Calculated properties

A Sc substitutional on Ba in tetragonal BaTiO₃ was studied in DD-RSH-CAM (remark: the perfect host is probably unstable at 0 K), where its nearest-neighbour Sc–O distance, charge state +1 equals 2.04 Å, its distance of the Sc atom from the lattice site, charge +1 equals 0.94 Å, its nearest-neighbour Sc–O distance, charge state 0 equals 2.03 Å and its distance of the Sc atom from the lattice site, charge 0 equals 0.91 Å.